Calculated properties

O4VZn2 [No. 91] by DFT (r2SCAN) => formation energy -2.0 eV/atom
K3OI [Pm-3m] by DFT (r2SCAN) => formation energy -1.4 eV/atom
H6OsSr2 [No. 225] by DFT (r2SCAN) => formation energy -0.7 eV/atom
AgF6Sn [No. 2] by DFT (r2SCAN) => formation energy -2.2 eV/atom
bcc Co by DFT (r2SCAN) => formation energy 0.0 eV/atom [expt.: Co (β, fcc, Fm-3m): formation enthalpy = 0.11 kcal/mol (298 K, relative to α hexagonal Co)]
CoTiZr [No. 62] by DFT (r2SCAN) => formation energy -0.2 eV/atom
Ba4OZn [No. 71] by DFT (r2SCAN) => formation energy -0.9 eV/atom
MgO4Te [No. 13] by DFT (r2SCAN) => formation energy -1.8 eV/atom
ReTa2W [No. 225] by DFT (r2SCAN) => formation energy -0.3 eV/atom
Ge2Zr3 [No. 127] by DFT (r2SCAN) => formation energy -0.9 eV/atom
AlFe2O7Sr2Y [No. 46] by r²SCAN+U => formation energy -2.8 eV/atom
CaHNaO4Si [No. 4] by DFT (r2SCAN) => formation energy -2.6 eV/atom
N4Ti6Zn [No. 194] by DFT (r2SCAN) => formation energy -1.5 eV/atom
Ba3NiO9Ta2 [No. 164] by DFT (r2SCAN) => formation energy -3.1 eV/atom
Cd4OS3 [No. 215] by hybrid DFT (HSE06) => formation energy -0.8 eV/atom
Ra2Ge [Fm-3m] by DFT (r2SCAN) => formation energy -0.5 eV/atom
L12 PbPt3 [No. 221] by DFT (PBEsol) => formation energy -0.1 eV/atom
B2Fe2Sc [No. 65] by DFT (r2SCAN) => formation energy -0.3 eV/atom
CoHf6Sb2 [No. 189] by DFT (r2SCAN) => formation energy -0.5 eV/atom
BaLa2Ru [No. 59] by DFT (r2SCAN) => formation energy -0.2 eV/atom
AlCTa3 [No. 63] by r²SCAN+rVV10 => formation energy -0.5 eV/atom
ZrFe3Si2 [P6/mmm], no spin by DFT (r2SCAN) => formation energy -0.3 eV/atom
rhombohedral Al4C3 by r²SCAN+rVV10 => formation energy -0.2 eV/atom [expt.: formation enthalpy = -51.55 kcal/mol (298 K)]
orthorhombic AlDyO3 by DFT (r2SCAN) => formation energy -3.7 eV/atom [expt.: formation enthalpy = -1794.6 kJ/mol (perovskite, 298 K)]